Calculated properties

Formula & Case & Method & Remark & Result \\
\hline
monoclinic hafnia & pair made of a tantalum atom occupying a hafnium lattice site and a lutetium atom occupying a hafnium lattice site, charge +1, spin 1/2, about C1 symmetry, nucleus: Ta with 7 O at 1.91 to 2.21 Å, part of the defect, 3.71 Å from the atom with the most spin & HSE06 & transition-metal guests' couplings missed their lab check; the isotropic part lacks core polarization; in a test radical the isotropic part was over 25% off the all-electron value & axial ¹⁸¹Ta hyperfine coupling b (A∥ = a + 2b) 0.17 MHz \\
wurtzite gallium(III) nitride & pair made of a manganese atom occupying a gallium lattice site and a fluorine atom occupying a nitrogen lattice site, μ_tot(q = 0) = 4 μB, μ_tot(q = -1) = 5 μB & HSE06 & one charge is never the lowest (negative U); may be a broken-symmetry spin state; it has rearranged away from the named sites; such barriers missed their lab check, and real ones can be far lower & classical capture barrier from the configuration-coordinate curves (electron capture at charge 0) 0.17 eV \\